Q: What does r²SCAN+rVV10 give for Ar in an interstitial position in rhombohedral Bi2Te3 in R-3m?
A: The Bader charge of the Ar atom in charge state 0 is -0.11 e.